When cubic CaPtGe (P2$_1$3) is calculated with DFT-r2SCAN, the bulk modulus is 83 GPa. When orthorhombic CrCuMn$_2$O$_4$F$_4$ (Immm) is calculated with PET-OMat-S (machine-learned potential) (remark: doubtful: it includes the strain energy of another functional's geometry), the energy of mixing from CuMnO2F2 and CrMnO2F2 in the Cmmm structure is 18.33 meV/atom. We ran DFT-PBEsol on an Al dopant on a Si site (next to 6 Pd and 3 Zr) in trigonal ZrPdSi (P31m) (1 in 9) and found that its density of states within about 0.4 eV of the Fermi level is 0.513 states/eV per atom. When a neutral La-site vacancy (next to 3 Ge and 3 Te) in triclinic La$_6$Ge$_2$Te$_3$S (P$\bar{1}$) (36-atom cell) is calculated with DFT-r2SCAN, the mean outward shift of the defect site's first shell of neighbours is 0.060 Å and the largest shift of a host atom is 0.155 Å. When the (001) surface of CoNi4 (I4/m) (6.9 Å film) is calculated with r2SCAN+rVV10, the work function is 4.9 eV. We ran HSEsol on monoclinic Sr$_2$GaSiN (P2$_1$/m) and found that its calculated band gap is 0.6 eV. We ran r2SCAN+rVV10 on tetragonal Nb$_5$WMn$_4$(110) (P4/mmm) (8.7 Å film) (remark: doubtful: it includes the strain energy of another functional's geometry) and found that its surface energy is 2.6 J/m². We ran PET-MAD-S 1.6 (machine-learned potential) on the (010) surface of In3BiTe (P21/m) (7.1 Å film) and found that its surface energy is 0.2 J/m². We ran DFT-r2SCAN on orthorhombic W$_2$BC$_2$ (Imm2) and found that its formation energy is 0.5 eV per atom. When a neutral N vacancy (next to 1 In, 3 Sc and 2 Y) in Y2Sc3In3N8 (Cmm2) (32-atom cell, from the pure elements) is calculated with GAM (remark: doubtful: it includes the strain energy of another functional's geometry), the formation energy is 2.2 eV. When trigonal Sr$_2$NiCu$_3$Si$_2$ (P3m1) is calculated with DFT-r2SCAN, the lattice constant a is 4.094 Å and the lattice constant c is 10.58 Å. We ran DFT-PBEsol on rhombohedral Mg$_8$N$_4$HF$_3$ (R$\bar{3}$m) and found that its calculated band gap is 1.9 eV. We ran GW (G0W0 from PBE) on a neutral Mg-on-Zn antisite (site 2 of 3) in MgZnSe2 (Cm) (24-atom cell) and found that its calculated widest gap near the Fermi level is 3.205 eV and its calculated gap between filled and empty levels is 3.205 eV. We ran LAK on trigonal Pb$_3$SSe$_2$(11$\bar{2}$0) (P$\bar{3}$m1) (8.5 Å film) and found that its calculated band gap is 1.6 eV. When monoclinic Te$_2$As$_2$S (C2/m) is calculated with DD-r2SCANH, the calculated band gap is 0.7 eV. When F substituting for O in CuRh2O4 (Fd-3m) (1 in 16) is calculated with DFT-HSE06, the density of states within about 0.4 eV of the Fermi level is 0.041 states/eV per atom, the spin polarisation near the Fermi level is -78.07 %, the net spin moment of the cell is 3 μB and the largest spin moment on one atom is 0.708 μB. We ran DFT-HSE06 on the (101) surface of HfO2 (P42/nmc) (14.6 Å film) and found that its mean distance to the nearest neighbour is 2.065 Å, its distance between the film's outermost nuclei is 13.35 Å and its shortest distance between two atoms is 2.038 Å. When a (110) surface slab of V$_5$Cr$_3$ (about 8 Å thick) is calculated with MS1, the work function is 4.8 eV. We ran DFT-r2SCAN on rhombohedral InGa$_4$P$_2$Sb$_3$(11$\bar{2}$0) (R3m) (4.2 Å film) and found that its ionization energy is 5.3 eV. We ran MS-B86bl on orthorhombic CaAuZnGa$_2$ (Imm2) and found that its density of states within about 0.4 eV of the Fermi level is 0.365 states/eV per atom. We ran r2SCAN+rVV10 on a two-dimensional crystal of orthorhombic tin monosulfide (Cmc2$_1$) (3 layers) and found that its cleavage energy is 0.5 J/m². We ran DFT-r2SCAN on neutral interstitial P in monoclinic CrPO$_4$F (C2/c) (28-atom cell) and found that its net spin moment of the cell is 13 μB and its largest spin moment on one atom is 3.294 μB. When the (010) surface of Nb2WMo3 (Cmmm) (13.5 Å film) is calculated with DFT-r2SCAN, the work function is 4.5 eV. We ran HSE12 on cubic Co$_4$AgSe$_8$(001) (F$\bar{4}$3m) (5.0 Å film) (remark: doubtful: the cells may be in different spin or electronic states, so their differences needn't come from the stated change) and found that its density of states within about 0.2 eV of the Fermi level is 0.351 states/eV per atom. We ran DFT-r2SCAN on orthorhombic CsMg$_3$CdAs$_3$ (Pmm2) and found that its calculated widest gap near the Fermi level is 1.495 eV and its calculated gap between filled and empty levels is 1.495 eV. We ran HSE12 on a Pd dopant on a Sn site in hexagonal Ti$_2$Sn (P6$_3$/mmc) (8.33% Pd) and found that its density of states within about 0.4 eV of the Fermi level is 0.443 states/eV per atom. We ran DFT-HSE06 on monoclinic Mg$_2$Zn$_6$S$_2$Te$_5$I (Cm) (far pair) and found that its calculated gap between filled and empty levels is 1.752 eV. When a Si dopant on an In site (site 1 of 2) in triclinic CuZn$_3$InS$_5$ (P1) (1 in 4) is calculated with MS1, the calculated widest gap near the Fermi level is 0.825 eV and the calculated gap between filled and empty levels is 0.157 eV. When a Si dopant on a Hg site in alpha-mercury sulfide (1 in 12) is calculated with HISS, the calculated gap between filled and empty levels is 0.959 eV. We ran r2SCAN+D3(BJ)-ATM on the (100) surface of AgIn2AsSe2 (I-4m2) (10.7 Å film) and found that its work function is 4.7 eV. When a Co dopant on a Cu site in tetragonal LaCu$_2$Sb$_2$Se$_2$O$_4$ (I4/mmm) (1 in 8) is calculated with SOGGA, the density of states within about 0.4 eV of the Fermi level is 0.276 states/eV per atom, the spin polarisation near the Fermi level is -13.10 %, the net spin moment of the cell is 2.958 μB and the largest spin moment on one atom is 1.917 μB. We ran HSE06+D3(BJ) on trigonal NbSn$_3$S$_8$ (P3m1) and found that its density of states within about 0.4 eV of the Fermi level is 0.148 states/eV per atom.